Computed values

[RPBE ΔSCF on r2SCAN+rVV10 geometries] bare W(110), surface W atom (bonded to 10 W, and to O of the adsorbate; level with the adsorbate-free surface's top heavy atom; one of 6 alike) beside reacted RuO4 (split into Ru (on W) and 4 × O (on W)), coverage 0.88 per nm² (remark: its lab check passed, but had no case like this; other products may be lower): W 4f7/2 BE (vs. EF, one-point calibration to experiment) = 31.26 eV, W 4f7/2 relative binding energy (substrate line set to zero) = -0.13 eV
[r2SCAN ΔSCF] W(001)/orthorhombic Hf0.5Zr0.5O2/W(001) stack with 6.0 extra O atoms per nm², W atom (bonded to 2 O at 2.00 to 2.29 Å and 7 W at 2.65 to 3.10 Å; in the electrode's outer plane that the polarization points towards) in a stack (remark: atoms' shifts narrowly missed their lab check; one small model of the interface; the stack has a lower, rebuilt form): W 4f7/2 BE (vs. EF, calibrated to one measured line) = 31.10 eV, W 4f core-level shift relative to the mean binding energy inside the electrode = 0.12 eV
[RPBE ΔSCF on r2SCAN+rVV10 geometries] gaseous bis(tert-butylimido)bis(dimethylamido)tungsten (W(NtBu)2(NMe2)2), W atom (bonded to 4 N), molecule in vacuo (remark: its lab check passed, but lacked some of these elements; its calibration, in a metal, may not carry over; less sure for a transition metal in a compound): W 4f7/2 photoelectron peak position on a vacuum-referenced binding-energy scale calibrated with one experimental line = 37.86 eV
[r2SCAN ΔSCF on r2SCAN+rVV10 geometries] clean Ru(0001), W atom (bonded to 6 F, and to Ru of the surface) of intact adsorbed WF6, areal coverage of 0.99 per square nanometer (remark: its lab check passed, but had no case like this; its calibration, in a metal, may not carry over; less sure for a transition metal in a compound): W 4f7/2 BE (vs. EF, one-point calibration to experiment) = 34.04 eV